First-principles data

formula & case & functional & computed gap at face [eV] \\
\hline
cubic double perovskite Pb$_2$MgWO$_6$ & (110) surface, top layer 2 O, then Pb$_2$MgWO$_2$ & r2SCAN & 2.81 \\